Simulation summary

| Formula | Symmetry | Case | Theory | Remark | net magnetization [Bohr magnetons per atom] |
|---|---|---|---|---|---|
| CoTi | #221 | in the CoFe lattice | PBE | - | 0.18 |
| Sr3Co4Al4 | I-43m | - | PBE | - | 0.08 |
| manganese monotelluride | #194 | under 6 GPa pressure | rSCAN | - | 0.00 |
| Na3VP2O8 | #15 | - | r2SCAN | - | 0.14 |
| Mo3IrO8 | #148 | (0001) plane strained biaxially by -0.8% | HSE06 | - | 0.42 |
| Heusler Co2MnSb | #225 | - | PBEsol | - | 1.49 |
| lithium iron arsenide | #129 | - | rev-vdW-DF2 | - | 0.09 |
| Sr2RuSnO6 | P4/mmm | - | r2SCAN | doubtful | 0.20 |
| Li2CoMn3O8 | #160 | (0001) plane strained biaxially by +1% | HSEsol | - | 0.43 |
| V3Pd5Pb2 | #166 | - | PBE | - | 0.02 |
| La2FeNiGa4 | #38 | - | vdW-DF-C09 | - | 0.25 |
| PdRuFe4 | #67 | (001) plane strained biaxially by +2.4% | LDA | - | 1.92 |